Calculated properties

When Pb$_3$S$_2$Br$_2$ in C2/m is calculated with PBEsol, the softest optical mode frequency at q = 0 (negative if unstable) is 42.52 cm-1. We ran HSE06 on Pt$_2$CoMgB in P4/mmm and found that its softest optical mode frequency at q = 0 (negative if unstable) is 65.64 cm-1. We ran MACE-MPA-0 (machine-learned potential) on Ga$_2$Co in Fddd and found that its softest optical mode frequency at q = 0 (negative if unstable) is 67.20 cm-1. We ran MACE-MPA-0+D3(BJ) (machine-learned potential) on SF$_6$ in Im$\bar{3}$m (under 6 GPa) and found that its softest optical mode frequency at q = 0 (negative if unstable) is -72.91 cm-1.